First-principles data

Crystal  Space group  Method  Smallest commensurate supercell area on ZnO(0001) with strain ≤ 2% [Å²]  in-plane strain for the best simple epitaxial match to (0001)-oriented ZnO [%]
Y$_3$Zr$_2$N$_4$  C2/m, monoclinic  DFT-r2SCAN  163  12.0
TaGa  Cmcm, orthorhombic  DFT-r2SCAN  109  7.6